Simulation summary

hexagonal Nb$_{4}$OSb$_{2}$ (space group P$\bar{6}$m2)
functional: DFT-PBEsol
volumetric mass density: 8.197 g/cm³
avg. NN distance r$_{NN}$: 2.386 angstrom
cell parameter a: 3.486 angstrom
cell parameter along the c axis: 12.15 angstrom
mean distance d$_{avg}$ of the 6 nearest atoms from the Sb site: 2.823 angstrom

trigonal CdCu$_{3}$S$_{4}$ (space group P3m1)
functional: DFT-PBEsol
volumetric mass density: 4.826 g/cm³
avg. NN distance r$_{NN}$: 2.260 angstrom
cell parameter a: 3.694 angstrom
cell parameter along the c axis: 12.55 angstrom
mean distance d$_{avg}$ of the 4 nearest atoms from the Cu site: 2.244 angstrom

orthorhombic BaO$_{6}$SrZr$_{2}$ (space group Pmm2)
functional: DFT-PBEsol
volumetric mass density: 5.814 g/cm³
avg. NN distance r$_{NN}$: 2.206 angstrom
cell parameter a: 4.152 angstrom
b lattice parameter: 8.298 angstrom
cell parameter along the c axis: 4.172 angstrom
mean distance d$_{avg}$ of the 4 nearest atoms from the Sr site: 2.709 angstrom

orthorhombic O$_{8}$SnZr$_{3}$ (space group Immm)
functional: DFT (r2SCAN)
volumetric mass density: 5.671 g/cm³
avg. NN distance r$_{NN}$: 2.081 angstrom
cell parameter a: 6.492 angstrom
b lattice parameter: 6.831 angstrom
cell parameter along the c axis: 6.871 angstrom
mean distance d$_{avg}$ of the 6 nearest atoms from the Zr site: 2.105 angstrom

rhombohedral Hg$_{6}$Se$_{5}$Te (space group R3)
functional: DFT (LDA)
volumetric mass density: 8.226 g/cm³
avg. NN distance r$_{NN}$: 2.645 angstrom
cell parameter a: 7.522 angstrom
cell parameter along the c axis: 21.34 angstrom
mean distance d$_{avg}$ of the 4 nearest atoms from the Hg site: 2.664 angstrom

trigonal ordered HgS$_{0.875}$Se$_{0.125}$ (space group P3m1)
functional: DFT-PBEsol
volumetric mass density: 7.606 g/cm³
avg. NN distance r$_{NN}$: 2.557 angstrom
cell parameter a: 4.190 angstrom
cell parameter along the c axis: 27.40 angstrom
mean distance d$_{avg}$ of the 4 nearest atoms from the Hg site: 2.567 angstrom

β-silicon nitride
functional: DFT-PBE
volumetric mass density: 3.104 g/cm³
avg. NN distance r$_{NN}$: 1.750 angstrom
cell parameter a: 7.686 angstrom
cell parameter along the c axis: 2.934 angstrom
shortest distance between silicon and a neighbouring atom: 1.748 angstrom
experiment: density 3.19 g/cm³ (β, x-ray diffraction), a = 7.608, c = 2.911 Å (hexagonal, 298 K, hexagonal form with the shorter c axis)

rhombohedral PbSeSnTe (space group R3m)
functional: rVV10
volumetric mass density: 6.891 g/cm³
avg. NN distance r$_{NN}$: 3.130 angstrom
cell parameter a: 4.494 angstrom
mean distance d$_{avg}$ of the 6 nearest atoms from the Pb site: 3.209 angstrom

trigonal TiS$_{2}$ (titanium(IV) sulfide) (space group P$\bar{3}$m1)
functional: PBE+D3(BJ)
volumetric mass density: 3.460 g/cm³
avg. NN distance r$_{NN}$: 2.408 angstrom
cell parameter a: 3.356 angstrom
cell parameter along the c axis: 5.508 angstrom
mean distance d$_{avg}$ of the 3 nearest atoms from the S site: 2.408 angstrom
experiment: density 3.28 g/cm³, a = 3.4, c = 5.69 Å (CdI2 type)

orthorhombic Al$_{3}$PtRh$_{2}$ (space group Cmmm)
functional: DFT-PBE
volumetric mass density: 9.576 g/cm³
avg. NN distance r$_{NN}$: 2.617 angstrom
cell parameter a: 4.118 angstrom
b lattice parameter: 12.36 angstrom
cell parameter along the c axis: 3.284 angstrom
mean distance d$_{avg}$ of the 8 nearest atoms from the Pt site: 2.652 angstrom

orthorhombic C$_{2}$Ge$_{2}$PbSi$_{3}$ (space group Amm2)
functional: DFT (r2SCAN)
volumetric mass density: 5.576 g/cm³
avg. NN distance r$_{NN}$: 2.095 angstrom
cell parameter a: 3.803 angstrom
b lattice parameter: 6.507 angstrom
cell parameter along the c axis: 11.09 angstrom
mean distance d$_{avg}$ of the 2 nearest atoms from the Pb site: 2.319 angstrom

monoclinic InTe$_{3}$Y (space group Cc)
functional: DFT-PBE
volumetric mass density: 5.188 g/cm³
avg. NN distance r$_{NN}$: 2.853 angstrom
cell parameter a: 13.45 angstrom
b lattice parameter: 7.484 angstrom
cell parameter along the c axis: 7.947 angstrom
angle between the a and c axes of the conventional cell: 110.1 degrees

rutile vanadium dioxide
functional: DFT-PBEsol
volumetric mass density: 4.775 g/cm³
avg. NN distance r$_{NN}$: 1.905 angstrom
cell parameter a: 4.536 angstrom
cell parameter along the c axis: 2.804 angstrom
mean distance d$_{avg}$ of the 6 nearest atoms from the V site: 1.909 angstrom
experiment: density 4.65 g/cm³ (C4 (rutile type)), a = 4.551, c = 2.851 Å (rutile, 346 K)

orthorhombic KO$_{6}$TiZr$_{2}$ (space group Amm2)
functional: DFT-PBEsol
volumetric mass density: 4.362 g/cm³
avg. NN distance r$_{NN}$: 2.064 angstrom
cell parameter a: 8.193 angstrom
b lattice parameter: 5.653 angstrom
cell parameter along the c axis: 6.007 angstrom
mean distance d$_{avg}$ of the 6 nearest atoms from the Zr site: 2.094 angstrom

β-NiZn (space group Pm-3m)
functional: DFT-PBE
volumetric mass density: 8.497 g/cm³
avg. NN distance r$_{NN}$: 2.507 angstrom
cell parameter a: 2.894 angstrom
mean distance d$_{avg}$ of the 8 nearest atoms from the Ni site: 2.507 angstrom
experiment: a = 2.914 Å (β, CsCl type, high-temperature phase)

trigonal As$_{2}$B$_{8}$P$_{3}$Sb$_{3}$ (space group P3m1)
functional: DFT-PBE
volumetric mass density: 4.890 g/cm³
avg. NN distance r$_{NN}$: 2.068 angstrom
cell parameter a: 3.450 angstrom
cell parameter along the c axis: 22.89 angstrom
mean distance d$_{avg}$ of the 4 nearest atoms from the B site: 2.126 angstrom